native cobalt oxide, modelled as wurtzite CoO(0001) with 5.7 bridging OH/nm², reaction Ru(EtCp)2 → C14H17Ru* + H* (by C-H scission, and then H2O leaves to the gas; Ru(EtCp)2 = bis(ethylcyclopentadienyl)ruthenium) at a full inhibitor layer of 3-hexyne (bound by hexyne + H* → C6H11*; 2.8 per nm²), surface cell area 1.40 nm², p = 10 Pa by transition-state theory on optB88-vdW//r²SCAN+rVV10 (remark: not checked against measurements; from a constrained structure, not a true saddle; the highest top is that of the by-product's leaving; the true top may be higher; this method nearly closes the oxide's gap; with estimated vibrations) => Arrhenius activation energy of the reaction from the adsorbed state at 250 °C 2.60 eV, log10 of the first-order rate constant for reaction of the adsorbed species, in s⁻¹, at 250 °C -11.9, log10 of the reaction probability per impingement at T = 250 °C -22.9
clean Ru(10-10), reaction MoCl5 → MoCl4* + Cl* at a full inhibitor layer of (dimethylamino)trimethylsilane (bound by SiMe3(NMe2) → SiC5H14N* + ½ H2; 2.2 per nm²), surface cell area 0.92 nm², p = 10 Pa by transition-state theory on optB88-vdW//r²SCAN+rVV10 (remark: not checked against measurements; its electronic state is in doubt; r2SCAN+rVV10's magnetism here may be an artefact; with estimated vibrations) => Arrhenius activation energy of the reaction from the adsorbed state at 400 °C 0.44 eV, log10 of the first-order rate constant for reaction of the adsorbed species, in s⁻¹, at 400 °C 9.9, log10(k_−1/s⁻¹) for the reverse step at 400 °C 12.8, log10 of the forward rate per site in s⁻¹ at 400 °C, ignoring the reverse reaction 4.1
amorphous HfO2 surface with an OH density of 6.7 nm⁻², reaction [C6H5N]H* + LaCp3 → [C6H5N]La(C5H5)2* + CpH (LaCp3 = tris(cyclopentadienyl)lanthanum) at a full inhibitor layer of aniline (bound by aniline + OH* → C6H6N* + H2O; 4.2 per nm²), less one molecule per cell,, surface cell area 1.19 nm², p = 10 Pa by transition-state theory on optB88-vdW//r²SCAN+rVV10 (remark: not checked against measurements; one patch of a glass that a learned potential made; with estimated vibrations) => Arrhenius activation energy of the reaction from the adsorbed state at 250 °C 1.83 eV, log10 of the first-order rate constant for reaction of the adsorbed species, in s⁻¹, at 250 °C -4.5, log10(k_−1/s⁻¹) for the reverse step at 250 °C 9.6, log10 of the reaction probability per impingement at T = 250 °C -11.8
Cu(100), with half a layer of Cl in fourfold hollows (c(2×2)), reaction HfCl4 → HfCl4 (which only trades Cl with the surface, and is left with no bond to it), 1.01 nm² cell, gas at 10 Pa by transition-state theory on optB88-vdW//r²SCAN+rVV10 (remark: r2SCAN+rVV10 missed its lab check on sticking probabilities) => Arrhenius activation energy of the reaction from the adsorbed state at 250 °C 1.12 eV, log10 of the first-order rate constant for reaction of the adsorbed species, in s⁻¹, at 250 °C 0.6, log10 of the forward rate per site in s⁻¹ at 250 °C, ignoring the reverse reaction -7.3
amorphous SiO2 surface with an OH density of 4.1 nm⁻², reaction O-H* + Ru(tmm)(CO)3 → O-Ru(CO)3(tmm·H)* (Ru(tmm)(CO)3 = tricarbonyl(trimethylenemethane)ruthenium) at a full inhibitor layer of 1,3-diisopropylimidazol-2-ylidene (bound by IiPr + H* → C9H17N2*; 0.7 per nm²), surface cell area 1.45 nm², p = 10 Pa by transition-state theory on ωB97M-V//r²SCAN+rVV10 (remark: not checked against measurements; one patch of a glass that a learned potential made; the slab has a lower form; with estimated vibrations) => Arrhenius activation energy of the reaction from the adsorbed state at 250 °C 1.19 eV, log10 of the first-order rate constant for reaction of the adsorbed species, in s⁻¹, at 250 °C 1.2, log10(k_−1/s⁻¹) for the reverse step at 250 °C 0.1, log10 of the forward rate per site in s⁻¹ at 250 °C, ignoring the reverse reaction -6.4
bare TiN(100), reaction [C4H7O]* + HfCl4 → Cl* + [C4H7O]HfCl3* at a full inhibitor layer of butanal (bound by butanal → C4H7O* + ½ H2; 5.6 per nm²), less one molecule per cell,, 1.78 nm² cell, gas at 10 Pa by transition-state theory on r²SCAN+rVV10 (remark: not checked against measurements; from a constrained structure, not a true saddle; the rate leaves out the wait in a deeper state, so may be far too fast; the top may be a constrained point on the way into the layer; the top of the way in, as none of the reaction's own was located; with estimated vibrations) => Arrhenius activation energy of the reaction from the adsorbed state at 250 °C 0.17 eV, log10 of the reaction probability per impingement at T = 250 °C -2.9
bare Co(0001), reaction CCTBA → C12H9Co2O6* + H* (by C-H scission; CCTBA = dicobalt hexacarbonyl tert-butylacetylene), 1.47 nm² cell, gas at 10 Pa by transition-state theory on rev-vdW-DF2//r²SCAN+rVV10 (remark: this method missed its lab check on sticking probabilities; with estimated vibrations) => Arrhenius activation energy of the reaction from the adsorbed state at 250 °C 0.17 eV, log10 of the first-order rate constant for reaction of the adsorbed species, in s⁻¹, at 250 °C 11.4, log10(k_−1/s⁻¹) for the reverse step at 250 °C 5.7, log10 of the reaction probability per impingement at T = 250 °C 0.0
unpassivated (010)-oriented NiSi (Pnma axes, with b the smallest lattice constant), reaction HfCp(NMe2)3 → C11H22HfN3* + H* (by C-H scission; HfCp(NMe2)3 = (cyclopentadienyl)tris(dimethylamido)hafnium), surface cell area 1.13 nm², p = 10 Pa by transition-state theory on optB88-vdW//r²SCAN+rVV10 (remark: r2SCAN+rVV10 missed its lab check on sticking probabilities; crowded by its periodic images; the slab has a lower form) => Arrhenius activation energy of the reaction from the adsorbed state at 250 °C 1.27 eV, log10 of the first-order rate constant for reaction of the adsorbed species, in s⁻¹, at 250 °C -1.2, log10(k_−1/s⁻¹) for the reverse step at 250 °C 8.6, log10 of the reaction probability per impingement at T = 250 °C -6.3
NH2/NH-terminated amorphous Si3N4 (4.3 NH2/nm², 4.3 NH/nm²), reaction N-H* + Hf(NMe2)4 → N-Hf(NMe2)3* + HNMe2 (Hf(NMe2)4 = tetrakis(dimethylamido)hafnium) at a full inhibitor layer of pinacolborane (bound by HBpin + H* → BC6H12O2* + H2; 1.7 per nm²), less one molecule per cell,, surface cell area 1.16 nm², p = 10 Pa by transition-state theory on HSE06-D3(BJ)//r²SCAN+rVV10 (remark: not checked against measurements; crowded by its periodic images; its edge-sharing tetrahedra may be unusually reactive; one patch of a glass that a learned potential made; the slab has a lower form; with estimated vibrations) => Arrhenius activation energy of the reaction from the adsorbed state at 250 °C 0.23 eV, log10 of the first-order rate constant for reaction of the adsorbed species, in s⁻¹, at 250 °C 10.9
amorphous MoO3 with 4.1 OH per nm² (a model of molybdenum's native oxide), carrying the product of O-H* + Ru(tmm)(CO)3 → O-Ru(CO)3(tmm·H)*, reaction Ru(CO)3(tmm·H)* + H2 → RuH(CO)3* + tmm·H2, surface cell area 1.46 nm², p = 10 Pa by transition-state theory on optB88-vdW//r²SCAN+rVV10 (remark: not checked against measurements; one patch of a glass that a learned potential made) => Arrhenius activation energy of the reaction from the adsorbed state at 250 °C 1.35 eV, log10 of the first-order rate constant for reaction of the adsorbed species, in s⁻¹, at 250 °C -2.7, log10(k_−1/s⁻¹) for the reverse step at 250 °C -1.2, Arrhenius activation energy of the gaseous product's desorption step, 250 °C 0.73 eV, 250 °C desorption rate constant of the gaseous product, as log10(k/s⁻¹) 10.1, log10 of the reaction probability per impingement at T = 250 °C -14.0
amorphous Ta2O5 with 4.7 OH per nm², carrying the product of Ru(PhEt)(Et-chd) → RuC8H12* + C8H10* (and then C8H10 leaves to the gas), reaction Ru(Et-chd)* + H2 → Ru(H2)* + Et-chd (with the co-reactant's H-H bond parted), surface cell area 1.27 nm², p = 10 Pa by transition-state theory on optB88-vdW//r²SCAN+rVV10 (remark: not checked against measurements; a barrierless path may exist; a higher saddle may lie on the way; a lower path may exist; includes a rearrangement of the surface; one patch of a glass that a learned potential made; the precursor's own reaction is doubtful; the slab has a lower form) => Arrhenius activation energy of the reaction from the adsorbed state at 250 °C 1.31 eV, log10 of the first-order rate constant for reaction of the adsorbed species, in s⁻¹, at 250 °C 0.7
clean TiC(100), reaction Ru(dmbd)(CO)3 → Ru(dmbd)(CO)2* + CO* (Ru(dmbd)(CO)3 = tricarbonyl(2,3-dimethylbutadiene)ruthenium), surface cell area 1.21 nm², p = 10 Pa by transition-state theory on r²SCAN+rVV10 (remark: this method missed its lab check on sticking probabilities) => Arrhenius activation energy of the reaction from the adsorbed state at 250 °C 1.12 eV, log10 of the pre-exponential factor for the reaction from the adsorbed state in s⁻¹ at 250 °C 14.2, log10 of the first-order rate constant for reaction of the adsorbed species, in s⁻¹, at 250 °C 3.4, log10(k_−1/s⁻¹) for the reverse step at 250 °C 1.1, log10 of the forward rate per site in s⁻¹ at 250 °C, ignoring the reverse reaction 3.4